First-principles data

Formula & Symmetry & System & Method & Remark & E_vac − E_VBM [eV] \\
\hline
η-UO3 & - & (100) facet, 13.0 Å film & r²SCAN+rVV10 & - & 7.1 \\
PbZnO2 & P4mm, no. 99 & two-dimensional crystal, 2 layers & r²SCAN & doubtful & 4.0 \\
Y2PdAs2 & P63mc, no. 186 & (11-20) facet, 6.4 Å film & rMS-RPBEl & - & 3.7 \\
SnI2O6F2 & P21 & sheet, 2 layers & rVV10 & doubtful & 7.3 \\